Calculated properties

free-standing (011) slab of monoclinic (P21/c) ZrO2 with 8 cation layers, double-sided H2O adsorption, 5 per side per 38 Å² cell
functional: r2SCAN+rVV10
remark: not checked against measurements
surface stress fxx (x along the 5.13 Å cell edge, tensile > 0): -1.46 N/m
transverse surface stress (90° to the 5.13 Å cell axis, tensile > 0): -0.07 N/m
absolute off-diagonal component of the surface stress tensor, with one axis along the 5.13 Å cell edge: 0.98 N/m